DFT results

Task: estimate the harmonic transition-state theory on rev-vdW-DF2 result for cyclo[CH(SiH2)CHCHCHCH]* -> (Cp)* + SiH2* on Co/Si-terminated CoSi2(110) (remark: this method missed its lab check on barriers).
Answer: log10 of the forward rate coefficient in s⁻¹ at 200 °C 7.0, log10 of the forward rate coefficient in s⁻¹ at 300 °C 8.2, log10 of the forward rate coefficient in s⁻¹ at 400 °C 9.1 and 300 °C reverse rate constant per site at unit coverages, log10(k/s⁻¹) 8.1

Q: What does harmonic transition-state theory on r²SCAN+rVV10//rev-vdW-DF2 give for the reaction Rh(C2H4)(acac)* → Rh(acac)* + C2H4* on Rh(100) (acac: acetylacetonate) (remark: the same calculation in rev-vdW-DF2 missed its lab check on barriers)?
A: The log10 of the forward rate coefficient in s⁻¹ at 200 °C is 6.4, the log10 of the forward rate coefficient in s⁻¹ at 300 °C is 7.5, the log10 of the forward rate coefficient in s⁻¹ at 400 °C is 8.2 and the 300 °C reverse rate constant per site at unit coverages, log10(k/s⁻¹) is 8.3.

Task: estimate the harmonic transition-state theory on optB88-vdW//rev-vdW-DF2 result for the reaction CH3CH2OH* → CH3CH2O* + H* on Mo(110) precovered with 10.7 CO per nm² (1.12 nm² cell) (remark: the same calculation in rev-vdW-DF2 missed its lab check on clean surfaces' barriers).
Answer: log10 of the forward rate coefficient in s⁻¹ at 200 °C 9.6, log10 of the forward rate coefficient in s⁻¹ at 300 °C 10.2, log10 of the forward rate coefficient in s⁻¹ at 400 °C 10.6 and 300 °C reverse rate constant per site at unit coverages, log10(k/s⁻¹) 1.0

Q: What does harmonic transition-state theory on RPBE//rev-vdW-DF2 give for bond cleavage in CH3CH2OH* to yield CH2CH2OH* and H* on Ru(0001) with an acetylacetonate adlayer of 2.5 ligands nm⁻² (1.59 nm² cell, acac: acetylacetonate) (remark: the reactant is unbound in this method, so this means little)?
A: The log10 of the forward rate coefficient in s⁻¹ at 200 °C is 3.6, the log10 of the forward rate coefficient in s⁻¹ at 300 °C is 5.2 and the log10 of the forward rate coefficient in s⁻¹ at 400 °C is 6.2.

Task: estimate the harmonic transition-state theory on optB88-vdW//rev-vdW-DF2 result for Si3H8* → SiH3SiH2SiH2* + H* on Si-terminated C54-TiSi2(111) with preadsorbed N(CH3)2 at 3.7 nm⁻² (slab cell with a surface area of 1.36 nm²) (remark: the same calculation in rev-vdW-DF2 missed its lab check on clean surfaces' barriers; an adsorbed state may be short-lived; it may split as it lands; the surface itself rearranges; the layer rearranges into a higher form than its reference, and a lower one may exist).
Answer: log10 of the forward rate coefficient in s⁻¹ at 200 °C -0.5, log10 of the forward rate coefficient in s⁻¹ at 300 °C 1.4 and log10 of the forward rate coefficient in s⁻¹ at 400 °C 2.7

Q: What does harmonic transition-state theory on RPBE//rev-vdW-DF2 give for Hf(NH2)(HF)F2* formation from Hf(NH3)F3* on Hf/N-terminated HfN(100)?
A: The log10 of the forward rate coefficient in s⁻¹ at 200 °C is -4.9, the log10 of the forward rate coefficient in s⁻¹ at 300 °C is -1.7, the log10 of the forward rate coefficient in s⁻¹ at 400 °C is 0.5 and the decadic logarithm of the backward rate coefficient in s⁻¹ at 300 °C is 12.4.

Task: estimate the harmonic transition-state theory on r²SCAN+rVV10//rev-vdW-DF2 result for CNH2* → CNH* + H* on Al/Cu-terminated η2-CuAl(001) (axes b < c < a) (remark: the same calculation in rev-vdW-DF2 missed its lab check on barriers).
Answer: log10 of the forward rate coefficient in s⁻¹ at 200 °C 0.7, log10 of the forward rate coefficient in s⁻¹ at 300 °C 2.9, log10 of the forward rate coefficient in s⁻¹ at 400 °C 4.4 and 300 °C reverse rate constant per site at unit coverages, log10(k/s⁻¹) 2.4

Q: What does harmonic transition-state theory on optB88-vdW//rev-vdW-DF2 give for the elementary reaction MoCl4* → MoCl3* + Cl* on Si-terminated MoSi2(112) (tetragonal phase) at a preadsorbed Si coverage of 16.9 nm⁻² (slab cell with a surface area of 1.24 nm²) (remark: the same calculation in rev-vdW-DF2 missed its lab check on clean surfaces' barriers; the surface itself rearranges; the layer rearranges into a lower form than its reference; the layer has a lower arrangement that the search missed; counts from the reactant's rearranged layer; the barrier may be too low, as DFT didn't follow the whole path; may be too fast, as any rise to the separated fragments isn't counted)?
A: The log10 of the forward rate coefficient in s⁻¹ at 200 °C is 11.0, the log10 of the forward rate coefficient in s⁻¹ at 300 °C is 11.3 and the log10 of the forward rate coefficient in s⁻¹ at 400 °C is 11.6.

Q: What does harmonic transition-state theory on rev-vdW-DF2 give for the reaction HCOOH* → HCOO* + H* on Ir(111) precovered with 1.9 (Cp) per nm² (1.61 nm² cell) (remark: this method missed its lab check on clean surfaces' barriers; the layer has a lower arrangement that the search missed)?
A: The log10 of the forward rate coefficient in s⁻¹ at 200 °C is 12.3, the log10 of the forward rate coefficient in s⁻¹ at 300 °C is 12.4, the log10 of the forward rate coefficient in s⁻¹ at 400 °C is 12.4 and the 300 °C reverse rate constant per site at unit coverages, log10(k/s⁻¹) is 6.2.

Q: What does harmonic transition-state theory on optB88-vdW//rev-vdW-DF2 give for the reaction Al(CH3)3F* + RuF4* → Al(CH3)2F* + Ru(CH3)F4* on the Al/Ru-terminated RuAl(110) surface (remark: the same calculation in rev-vdW-DF2 missed its lab check on barriers; a bond is so stretched that an adsorbate may be little more than its pieces; the path may not begin at the reactant's pose; further bonds break past the saddle)?
A: The log10 of the forward rate coefficient in s⁻¹ per surface site at 200 °C, for unit coverages of the reactants is 3.8, the log10 of the forward rate coefficient in s⁻¹ per surface site at 300 °C, for unit coverages of the reactants is 5.5 and the log10 of the forward rate coefficient in s⁻¹ per surface site at 400 °C, for unit coverages of the reactants is 6.7.

Task: estimate the harmonic transition-state theory on RPBE//rev-vdW-DF2 result for SiHCl3(a) → SiCl3(a) + H(a) on Si-terminated Mo3Si(110) predosed to a coverage of 16.3 O atoms/nm² (slab cell with a surface area of 1.35 nm²) (remark: the surface itself rearranges; the layer rearranges into a lower form than its reference; counts from the reactant's rearranged layer; the top may be too high, as its layer is in a higher form than the reactant's; the search may have missed a lower arrangement of the layer; may include a further rebuilding of the surface; only an estimate, as no saddle converged; may be too fast, as any rise to the separated fragments isn't counted; the reactant is unbound in this method, so this means little).
Answer: log10 of the forward rate coefficient in s⁻¹ at 200 °C -3.1, log10 of the forward rate coefficient in s⁻¹ at 300 °C -0.4 and log10 of the forward rate coefficient in s⁻¹ at 400 °C 1.5

Q: What does harmonic transition-state theory on RPBE//rev-vdW-DF2 give for the reaction Ta(NH2)Cp(CO)3* → Ta(NH2)Cp(CO)2* + CO* on N-terminated ε-TaN(10-11) (remark: no saddle was found on the path)?
A: The log10 of the forward rate coefficient in s⁻¹ at 200 °C is 13.0, the log10 of the forward rate coefficient in s⁻¹ at 300 °C is 13.1, the log10 of the forward rate coefficient in s⁻¹ at 400 °C is 13.1 and the 300 °C reverse rate constant per site at unit coverages, log10(k/s⁻¹) is -0.8.